Simulation summary

formula & symmetry & system & theory & remark & result \\
\hline
surface reaction H$_{2}$O$_{2}$* → OOH* + H* over Ir(111) at a Me-amd coverage of 2.5 per nm² & - & 1.61 nm² cell, Me-amd: N,N'-dimethylacetamidinate & optB88-vdW//rev-vdW-DF2 & not checked against measurements; an adsorbed state may be short-lived & Δ$_{r}$E for separately adsorbed species -0.10 eV \\
neutral aqueous hydrolysis of SiF$_{3}$–OSi(OH)$_{3}$ (a cluster mimicking SiO$_{2}$) at the Si–O bond & - & 1 further explicit water, in pure water, associative path & ωB97M-V/SMD//B3LYP-D4 & this method missed its lab check; the vibrations don't confirm a saddle & Gibbs free energy barrier at 25 °C (largest rise from the reactants or any preceding minimum) 49.4 kJ mol⁻¹; log10 of the reaction rate per bond in 1/s from the Eyring equation for pure water at 25 °C 4.1 \\
Sn at the coincidence interface of Cu(111) with W(110) & - & substituting on the most open Cu site, one solute atom per 1.11 nm², matched at 10:8 surface cells, rotated by 5.3°, W strained by -0.3% and -2.3% & r2SCAN & not checked against measurements; an idealized interface, with no sites tried inside the W & segregation energy relative to a substitutional site in bulk Cu (negative = favorable segregation) -0.20 eV \\
ferroelectric o-phase (Pca21) HfO$_{2}$ (001) layer between two grounded W (110) contacts & - & 8 cation planes thick, bcc W strained to fit the film, abrupt single-domain model, polarization counted from cubic fluorite, with 1 O added for each outermost cation at its top interface & r²SCAN+rVV10 & not checked against measurements & shift in the average of the top and bottom electron barriers on switching the polarization from down to up -0.46 eV; ΔE (P$_{up}$ state minus P$_{down}$ state) 0.04 J m-2; top-electrode voltage that equalises the energies of the two polarisation states (to first order) -0.04 V \\
amorphous indium-gallium oxide (3:1 In:Ga) & - & O atom (bonded to 4 In; 3.91 Å from the defect) at an O vacancy holding one H (charge +1; as H on metal; the missing O was bonded to 3 In and 1 Ga; nearest metals In at 2.1 Å, Ga at 2.2 Å, In at 2.2 Å, In at 2.5 Å and In at 3.4 Å) & HSE06 on r²SCAN geometries & such values missed their lab check; a learned potential made the glass & nuclear quadrupole coupling constant C_Q of ¹⁷O -1.44 MHz \\
3C-carborundum & No. 216 & $\mathrm{H_{i}}$–$\mathrm{C_{Si}}$, 3C polytype, charge 0, spin 1/2, about C3v symmetry, nucleus: C with 4 Si at 1.88 to 1.89 Å, 4.37 Å from the atom with the most spin, mean of 3 alike & r²SCAN on HSE06 geometries & in a test radical the isotropic part was over 25% off the all-electron value & A$_{iso}$(¹³C) 24.1 MHz; axial component b of the carbon-13 hyperfine tensor (A∥ = a + 2b) 1.12 MHz \\
hydroxylated monoclinic HfO2(-111), with 2.3 terminal OH and 2.3 bridging OH per nm² & - & C atom (in C6H15O3Ti; bonded to 3 H and C; one of 4 alike) of the adsorbed product of the step O-Ti(OiPr)3* + H2O → O-Ti(OH)(OiPr)2* + iPrOH (earlier: Ti(OiPr)4 binds at O-H and loses OiPr as iPrOH), coverage 0.76 per nm² & r²SCAN on r²SCAN+rVV10 geometries & the product may have lower forms & ground-state QTAIM charge of C 0.06 e; Bader charge on core-ionised C, counting the hole's positive charge -1.11 e; increase in the adsorbate's Bader electron population with the core hole (an overestimate of the charge transfer) 0.13; range of initial-state C 1s core-level shifts among like atoms (max − min) 0.39 eV \\
adsorbate-free Pt(111) & - & reaction Ti(NMe2)4 → Ti(NMe2)3* + NMe2* (dissociative adsorption), 1.07 nm² cell & r²SCAN+rVV10 & this method missed its lab check on barriers; a higher saddle may lie on the way; its electronic state is in doubt; other bonds change too; the saddle covers only a later part of the step; the saddle covers only part of the step & reverse barrier 0.11 eV \\
Si–N bond cleavage in the silicon nitride cluster model Si(NH$_{2}$)$_{3}$-NHSiH$_{3}$ by HF with H$_{3}$PO$_{4}$ in aqueous solution & - & 3 further explicit waters, etchant at 1 mol/L, its parts already together, associative path & r²SCAN-D4/SMD//B3LYP-D4 & this method missed its lab check & relative Gibbs energy of TS3 at 25 °C (Si-O bond formation and H transfer, separated reactants = 0) -55.1 kJ mol⁻¹; Int3 adduct free energy vs. free reactants (25 °C) -134.9 kJ mol⁻¹; ΔG$_{TS4}$ relative to the sum of the isolated reactants (H transfer, T = 25 °C) -124.6 kJ mol⁻¹ \\
AlOs & No. 221 & V_Os–P complex, P next to 7 Os and 4 Al, one Al atom moved from its own site to a site of Os & r2SCAN & rough, from a coarse k-mesh & trace of the relaxation volume tensor 0.3 Å³ \\
amorphous gallium-zinc oxide (2:1 Ga:Zn) & - & O atom (neighbours Ga at 1.80 Å (which has 4 O), Zn at 1.91 Å (4 O), Ga at 1.99 Å (5 O)), defect-free, quenched sample 3, 1 eV broadening, energy scale calibrated to ZnO's measured peak & LAK with a full core hole on r²SCAN geometries & not checked against measurements; a learned potential made the glass & O K-edge absorption intensity at the top of peak 1 of 4 (as a cross section) 0.82 Mb; absolute height of the 2nd of 4 peaks in the oxygen K-edge absorption spectrum 0.83 Mb; O K-edge XAS peak height (absolute cross section, 3rd of 4 peaks) 0.66 Mb; O K-edge XAS peak cross-section (peak 4 of 4) 0.51 Mb \\
Ge-doped InN (P63mc, 2.78% of In sites substituted, 8.9×10²⁰ cm⁻³) & - & periodic array of neutral dopants, at the undoped r2SCAN lattice, no spin-orbit coupling & HSE06 on r²SCAN geometries & this method missed its lab check & computed shift in band-gap energy when the undoped host is given as many electrons, balanced by a uniform positive background charge -0.088 eV; optical band gap widening (undoped host, same electron concentration, jellium background) 1.678 eV; electron optical mass in the jellium-doped pure host at equal carrier density 0.381 m₀; unscreened plasma energy E$_{p}$ of the undoped host with an equal conduction-electron density on a uniform positive background 1.80 eV \\
amorphous indium-zinc oxide (5:1 In:Zn) & - & O atom (bonded to 3 In and 1 Zn; 3.76 Å from the defect) at an O vacancy holding two H (charge 0; as two H on metals; the missing O was bonded to 3 In; nearest metals In at 1.8 Å, In at 2.3 Å, In at 2.4 Å, In at 3.1 Å and In at 3.3 Å) & r2SCAN & such values missed their lab check; a learned potential made the glass & nuclear quadrupole coupling constant C_Q of ¹⁷O -3.98 MHz; asymmetry parameter of the nuclear quadrupole interaction 0.26 \\
Ge(110) covered by 1 ML F (one per top Ge atom) & - & etch step H(g) → H (on the site's own Ge), with the surface's Ge-Ge parted (the first reaction of H• near the Ge-Ge back bond of (*Ge)(*GeF)GeF2; once the site has reacted with 1 F2), 1.36 nm² cell & HSE06-D3(BJ)//r²SCAN+rVV10 with a ωB97M-V cluster correction & not checked against measurements & reaction energy relative to the separated reactants -1.52 eV \\
surface reaction HCOOH_ads → CHOH_ads + O_ads on Rh(211) with 2.8 × 10¹⁴ cm⁻² of preadsorbed CH$_{2}$CHCH$_{2}$ & - & 1.07 nm² cell & harmonic transition-state theory on rev-vdW-DF2 & this method missed its lab check on clean surfaces' barriers; the barrier may be too high, as the path starts above the reactants' lowest state; the layer rearranges into a higher form than its reference, and a lower one may exist & log10 k$_{f}$(200 °C) in s⁻¹ 0.4; log10 k$_{f}$(300 °C) in s⁻¹ 2.5; log10 k$_{f}$(400 °C) in s⁻¹ 3.9; log10 of the probability of reaction per impinging gas molecule at 300 °C, provided the layer does not block it -9.0 \\
Q³ α-cristobalite SiO$_{2}$(101) surface (4.9 SiOH nm⁻²) & - & band of the Si-O stretch of OH bonded to Si (mixed with the motion of the slab's own bonds; the higher in wavenumber of 2 such; 2 modes per cell) at the reacting site after the step O-Hf(C5H5)(OH)2* + H2O → O-Hf(OH)3* + CpH (earlier: HfCp(NMe2)3 binds at O-H and loses NMe2 as HNMe2, then H2O replaces the grafted group's NMe2 with OH, releasing HNMe2 (twice)), 1.6 nm² cell & r²SCAN+rVV10 & such values missed their lab check in r2SCAN+rVV10; the product may have lower forms & intensity-weighted band centre (harmonic) 967 cm-1; ν̃_harm with H replaced by ²H 951 cm-1 \\
wurtzite AlN & P63mc & Ca on Al's site next to a vacancy of N, charge +1, spin 1/2, about Cs symmetry, nucleus: Al with 4 N at 1.87 to 1.93 Å, 2.97 Å from the atom with the most spin, mean of 2 alike & HSE06 & the isotropic part lacks core polarization & ²⁷Al Fermi contact coupling A$_{iso}$ 7.68 MHz; ²⁷Al anisotropic hyperfine constant b (A∥ = a + 2b) 0.52 MHz \\
aqueous scission of the indium–nitrogen bond in In(OH)F(H$_{2}$O)-NHIn(OH)$_{2}$(H$_{2}$O) (a molecular model for InN) by HF in the presence of H$_{3}$O⁺ & - & 3 further explicit waters, etchant at 1 mol/L, its parts already together, a path on which the metal first binds the new group & ωB97M-V/SMD//B3LYP-D4 & this method missed its lab check; includes the metal's uptake of water; the metal may hold too few waters; forms with a further bridge, which can be much lower, were left out & Gibbs free energy of the reactant complex relative to the separated reactants at 25 °C -119.4 kJ mol⁻¹; Gibbs energy of the second transition state relative to the separated reactants (In-O forms, In-N breaks and H transfer, 25 °C) -59.0 kJ/mol; product-complex free energy at 25 °C, referenced to the free reactants -153.6 kJ mol⁻¹ \\
reaction MoCp(CO)2(NO)* + O* → Mo(CO)2(NO)* + cyclo[CH(O)CHCHCHCH]* on Mo(110) precovered with 11.4 O per nm² & - & 1.75 nm² cell & rev-vdW-DF2 & this method missed its lab check on clean surfaces' barriers; the layer rearranges into a higher form than its reference, and a lower one may exist; the layer rearranges into a lower form than its reference; the layer has a lower arrangement that the search missed; the path's real top is probably higher; only an estimate, as no saddle converged & transition-state energy relative to the separately adsorbed reactants 4.19 eV \\
amorphous indium-zinc oxide (2:1 In:Zn) & - & In atom (bonded to 6 O at 2.12 to 2.35 Å), defect-free, quenched sample 5 & r²SCAN with semicore states & such values missed their lab check, which had only other elements; a learned potential made the glass & C_Q(¹¹⁵In) 144 MHz \\
Sb_2O≡Ga• centre near the interface of Al$_{2}$O$_{3}$ on Ga-terminated GaSb(001) & - & 0.2 Å into the GaSb from interface 1, the upper cation-terminated (001) face of GaSb against Al2O3, total charge 0, reaction: Ga• + HF → Ga-F + H & HSE06 & one path at one site in one model; the released atom ends up bonded, not free; an end point may not be fully relaxed; the products have a lower arrangement; not checked against measurements & final-state energy on the reaction path, measured from the unreacted neutral dangling bond and isolated HF -0.16 eV \\
AlSc & No. 221 & tin diffusing by the vacancy mechanism, starting from Sn on Sc's site and a vacancy of Sc, whose lowest pair has Sn moved to Al's site, rich limits set by the pure elements or spontaneous vacancies, ignoring other compounds & r2SCAN & this method missed its lab check; the whole cell distorts, so it may depend on the cell's size; may not be converged with the cell's size; an upper bound; diffusion in real samples may be far faster & Q with thermal equilibrium vacancies (Sc-rich limit) 2.14 eV; Q with thermal equilibrium vacancies (Al-rich limit) 1.15 eV \\
Si(111):H with a single H on every topmost Si atom & - & F atom (in C2H2F3O2; bonded to C; one of 3 alike) of reacted CF3COOH (turned into C2H2F3O2 (with H from the slab, on Si)), coverage 0.87 per nm² & r²SCAN on r²SCAN+rVV10 geometries & other products may be lower & ground-state QTAIM charge of F -0.67 e; Bader charge on core-ionised F, counting the hole's positive charge 0.07 e; increase in the adsorbate's Bader electron population with the core hole (an overestimate of the charge transfer) 0.09; range of initial-state F 1s core-level shifts among like atoms (max − min) 0.07 eV \\
Al$_{8}$As$_{7}$Sb & No. 216 & point defect $\mathrm{O_{As}}$, an ordered alloy, on the 24g site with 4 Al neighbours at a mean 2.47 Å & r²SCAN with HSE06 band edges & this method missed its lab check & ε(−/+) − E$_{v}$ 1.02 eV; E$_{c}$ − ε(−/+) 0.63 eV \\